CaLaPtAu (F-43m, cubic) / r2SCAN meta-GGA / ε_2^inter(0.5 eV): 83 / ε_2^inter(0.75 eV): 21 / ε_2^inter(1 eV): 9.1 / ε_2^inter(1.25 eV): 6.8 / ε_2^inter(1.5 eV): 6.4 / ε_2^inter(2 eV): 11
MgPtP (Pmc21) / r2SCAN meta-GGA / ε_2^inter(3 eV): 13 / ε_2^inter(5 eV): 8.2
Ni6In2C (P4/mmm, tetragonal) / r2SCAN meta-GGA / ε_2^inter(3 eV): 8.8 / ε_2^inter(5 eV): 10
MnRh2Ir5 (I4/mmm, tetragonal) / r2SCAN meta-GGA / ε_2^inter(3 eV): 21 / ε_2^inter(5 eV): 5.6
DyIr3B2 (P6/mmm, hexagonal) / r2SCAN meta-GGA / ε_2^inter(3 eV): 19 / ε_2^inter(5 eV): 10
RhIrO4 (Cmmm) / r2SCAN meta-GGA / ε_2^inter(3 eV): 8.1 / ε_2^inter(5 eV): 4.0
Hf2Mo3Al4 (Fmmm, orthorhombic) / r2SCAN meta-GGA / ε_2^inter(0.5 eV): 59 / ε_2^inter(0.75 eV): 41 / ε_2^inter(1 eV): 35 / ε_2^inter(1.25 eV): 33 / ε_2^inter(1.5 eV): 31 / ε_2^inter(2 eV): 26
Hf6SnC (R-3, rhombohedral) / r2SCAN meta-GGA / ε_2^inter(3 eV): 16 / ε_2^inter(5 eV): 8.3